DFT results

With rVV10, we obtain for NiPt5Zn4 (P4/mmm) a lowest ω$_{opt}$(Γ) (< 0 if imaginary) of 38.08 cm-1. With MACE-MPA-0 (machine-learned potential), we obtain for Ba$_{4}$CuAgSc$_{2}$O$_{8}$ (I4/mmm) a lowest ω$_{opt}$(Γ) (< 0 if imaginary) of -193.2 cm-1. Calculations on TaNb$_{2}$VN$_{4}$ (tantalum niobium vanadium nitride) (Pmm2) with r2SCAN meta-GGA yield a lowest ω$_{opt}$(Γ) (< 0 if imaginary) of 181.6 cm-1. With DFT (PBEsol), we obtain for K$_{2}$CaI$_{4}$ (potassium calcium iodide) (I4/mmm) a lowest ω$_{opt}$(Γ) (< 0 if imaginary) of -33.18 cm-1. With DFT (PBEsol), we obtain for Mo$_{4}$N$_{3}$ (molybdenum nitride) (C2/m) a lowest ω$_{opt}$(Γ) (< 0 if imaginary) of 155.6 cm-1. With DFT-LDA, we obtain for AuS$_{2}$Br (C222$_{1}$) (remark: doubtful: it relaxed to a cell whose proportions differ from the given one's by over 8%) a lowest ω$_{opt}$(Γ) (< 0 if imaginary) of 25.91 cm-1. With DFT (PBEsol), we obtain for CaSbO$_{3}$ (C2/m) a lowest ω$_{opt}$(Γ) (< 0 if imaginary) of 16.15 cm-1, a mean high-frequency relative permittivity of 5.992 and a n$_{∞}$ (orientational average) of 2.448. Calculations on AgNi4Sn (F-43m) with SevenNet-l3i5 (machine-learned potential) yield a lowest ω$_{opt}$(Γ) (< 0 if imaginary) of 68.56 cm-1. With r2SCAN meta-GGA, we obtain for RbCaLuF$_{6}$ (rubidium calcium lutetium fluoride) (P$\bar{6}$) a lowest ω$_{opt}$(Γ) (< 0 if imaginary) of 69.17 cm-1. With PET-OMat-S (machine-learned potential), we obtain for the Fe-Co-Mn-Ni compound Fe$_{6}$CoMn$_{2}$Ni$_{3}$ (P4mm) a lowest ω$_{opt}$(Γ) (< 0 if imaginary) of 54.18 cm-1. With SevenNet-l3i5 (machine-learned potential), we obtain for Ag$_{2}$HfWO$_{6}$ (silver hafnium tungsten oxide) (R3) a lowest ω$_{opt}$(Γ) (< 0 if imaginary) of 61.23 cm-1. Calculations on TiNb$_{2}$AlC$_{2}$ (titanium niobium aluminum carbide) (P6$_{3}$/mmc) with DFT (PBEsol) yield a lowest ω$_{opt}$(Γ) (< 0 if imaginary) of 74.29 cm-1. With HSE06 hybrid DFT, we obtain for the Nb-Ti-Cu compound Nb$_{2}$Ti$_{3}$Cu$_{4}$ (P$\bar{3}$m1) a lowest ω$_{opt}$(Γ) (< 0 if imaginary) of 49.86 cm-1. Calculations on Sr$_{2}$MgGeN (P2$_{1}$/m) with PET-OMat-S (machine-learned potential) yield a lowest ω$_{opt}$(Γ) (< 0 if imaginary) of 42.49 cm-1. Calculations on the Li-Cu compound Li$_{8}$Cu (I4/mmm) with AM05 yield a lowest ω$_{opt}$(Γ) (< 0 if imaginary) of 129.1 cm-1. Calculations on the Sc-Pt-Pd-Zn compound Sc$_{4}$PtPd$_{2}$Zn (R$\bar{3}$m) with HSE06 hybrid DFT yield a lowest ω$_{opt}$(Γ) (< 0 if imaginary) of 56.20 cm-1. With MACE-MPA-0 (machine-learned potential), we obtain for the U-Sn compound USn (R$\bar{3}$m) (ε_[0001] = +0.8%, uniaxial) a lowest ω$_{opt}$(Γ) (< 0 if imaginary) of 70.90 cm-1. With PET-MAD-S 1.6 (machine-learned potential), we obtain for Na$_{4}$AuI$_{2}$Cl (P$\bar{1}$) a lowest ω$_{opt}$(Γ) (< 0 if imaginary) of 15.71 cm-1. With SevenNet-l3i5 (machine-learned potential), we obtain for Co7CuN2 (P4/mmm) a lowest ω$_{opt}$(Γ) (< 0 if imaginary) of 80.99 cm-1. With HSE06 hybrid DFT, we obtain for Ag$_{6}$CdGe (silver cadmium germanide) (P4/mmm) (remark: doubtful: the cells may differ in a second way, such as a distortion that only some of them made, so their differences needn't come from the stated change) a lowest ω$_{opt}$(Γ) (< 0 if imaginary) of 66.24 cm-1. Calculations on KCuF6 (R-3) with DFT-LDA yield a lowest ω$_{opt}$(Γ) (< 0 if imaginary) of 117.3 cm-1. With DFT (PBEsol), we obtain for Ta$_{5}$RuGe$_{2}$ (tantalum ruthenium germanide) (P$\bar{4}$m2) a lowest ω$_{opt}$(Γ) (< 0 if imaginary) of 106.8 cm-1. Calculations on C$_{2}$H$_{6}$Zn (P2$_{1}$/c) (at 4 GPa) with rVV10 yield a lowest ω$_{opt}$(Γ) (< 0 if imaginary) of 73.96 cm-1. Calculations on EuZnGa2 (Cmcm) with MACE-MPA-0 (machine-learned potential) yield a lowest ω$_{opt}$(Γ) (< 0 if imaginary) of 54.15 cm-1. With PET-MAD-S 1.6+D3(BJ) (machine-learned potential), we obtain for SrAuTeF (P4/nmm) a lowest ω$_{opt}$(Γ) (< 0 if imaginary) of -40.38 cm-1. Calculations on the Ir-Co-Rh compound Ir$_{3}$Co$_{4}$Rh (P4mm) with MACE-MPA-0 (machine-learned potential) yield a lowest ω$_{opt}$(Γ) (< 0 if imaginary) of 65.26 cm-1. With DFT (PBEsol), we obtain for the Ti-Pt compound Ti$_{5}$Pt (C2/m) a lowest ω$_{opt}$(Γ) (< 0 if imaginary) of 73.03 cm-1. Calculations on the W-Mo-Co compound WMoCo (Imm2) with HSE06 hybrid DFT yield a lowest ω$_{opt}$(Γ) (< 0 if imaginary) of -45.41 cm-1. Calculations on UPt2Al3 (P6/mmm) with HSE06 hybrid DFT (remark: not the ground state; doubtful) yield a lowest ω$_{opt}$(Γ) (< 0 if imaginary) of 74.65 cm-1. Calculations on C$_{22}$F$_{14}$ (C2/m) (at 4 GPa) with rVV10 yield a lowest ω$_{opt}$(Γ) (< 0 if imaginary) of 28.68 cm-1. With r2SCAN meta-GGA, we obtain for CsScH2P2O8 (P21/c, monoclinic) (uniaxial [100] strain of +3%) a lowest ω$_{opt}$(Γ) (< 0 if imaginary) of 36.11 cm-1, a mean high-frequency relative permittivity of 2.711 and a n$_{∞}$ (orientational average) of 1.646. Calculations on Sc$_{3}$IrO (scandium iridium oxide) (R$\bar{3}$c) with SevenNet-0 (machine-learned potential) yield a lowest ω$_{opt}$(Γ) (< 0 if imaginary) of 12.76 cm-1.